DFT results

According to transition-state theory with Eckart tunneling on ωB97M-V//ωB97X-D3(BJ), the homogeneous gas reaction in which In(CH3)3 and SiF4 swap ligands to yield In(CH3)2F and SiF3CH3 (remark: not checked against measurements) has a log10 k_HPL at 100 °C (k in cm³/molecule/s) of -23.3, a log10 k_HPL at 200 °C (k in cm³/molecule/s) of -21.5, a log10 k_HPL at 300 °C (k in cm³/molecule/s) of -20.3 and a log10 k_HPL at 400 °C (k in cm³/molecule/s) of -19.4.